First-principles data

[r2SCAN] orthorhombic Pm-Cu compound Pm₅Cu₆ [Cmmm]: shear modulus = 13.6 GPa, E = 38 GPa
[r2SCAN] La12Ni5In [Immm], no spin: average volume per atom = 29 A^3/atom
[spin-polarised G0W0@r2SCAN+U] Mg3NiO4 [R-3m], start: r²SCAN+U: E(lowest empty d) − E_CBM (G0W0, r2SCAN+U starting point) = 0.00 eV
[r2SCAN] rhombohedral cobalt indium germanide Co₄InGe₃ [R3], (01-12) surface plane: γ_surf = 1.2 J m-2